First-principles data

Task: estimate the r²SCAN+rVV10 result for rhombohedral Rb6PbBr8 [R-3].
Answer: electron mass (in the ab plane) 2.2 m_e and electron mass (along c) 2.6 m_e

Q: What does r2SCAN give for monoclinic Na4PtIn3O8 [C2/m]?
A: The electron mass (at 8° from a) is 0.87 m_e, the electron mass (along b) is 1.4 m_e and the electron mass (at 8° from the normal to the ab plane) is 1.8 m_e.